DFT results

Crystal; Symmetry; System; Functional; Remark; Result; measured
rhombohedral TaS2; R-3m, no. 166; under uniaxial strain of +1% in the [0001] direction; MS-PBEl; -; DOS within ~0.2 eV of EF 0.497 states/eV per atom; -
orthorhombic PbSiC2; Pmm2, no. 25; 2 GPa; r2SCAN+rVV10; -; "unit-cell parameter a 2.663 Å; unit cell dimension b 3.113 Å; c-axis lattice parameter 7.296 Å; density 7.120 g/cm³; mean nearest-neighbour distance 1.884 Å; shortest Pb–X distance (X in the first shell) 2.517 Å"; -
tetragonal CaAg2SnSe4; I-42m, no. 121; -; HSEsol; -; calculated energy band gap 1.45 eV; -
orthorhombic ZrTa2C; Cmmm, no. 65; -; RPA@r2SCAN; -; E_form -0.48 eV atom⁻¹; -
monoclinic SrSnSe2; Cm, no. 8; -; r2SCAN; -; electron effective mass 0.22 m_0; -
rock-salt ZnS; -; initial structure: R-3m; r2SCAN; -; "density 4.985 g/cm³; mean nearest-neighbour distance 2.532 Å; unit-cell parameter a 5.064 Å; shortest interatomic distance involving Zn 2.532 Å"; ZnS (phase not stated): density = 4.079 g/cm³ (300 K)
monoclinic TiPtS2Se2; Pm, no. 6; -; SG4; doubtful: the gap is so narrow that the bands may be crossed or inverted; calculated minimum vertical band gap 0.247 eV; -
C7Br9N; Fdd2; -; r2SCAN+D4; -; calculated energy band gap 3.19 eV; -
stibnite Sb2S3; Pnma, no. 62; -; CAM-B3LYP; -; calculated energy band gap 4.22 eV; band gap = 1.7 eV (orthorhombic, 300 K)
tetragonal URhGa5; P4/mmm, no. 123; -; HSE06; -; V/N 17.8 Å³ per atom; -
V2ZnO; Cmcm; -; r2SCAN; -; "density 6.869 g/cm³; mean nearest-neighbour distance 2.139 Å; unit-cell parameter a 2.623 Å; unit cell dimension b 16.66 Å; c-axis lattice parameter 4.057 Å; average distance from the V site to its first coordination shell 2.073 Å"; -
orthorhombic CaHfN2; Pmmn, no. 59; -; r2SCAN; -; calculated energy band gap 2.23 eV; -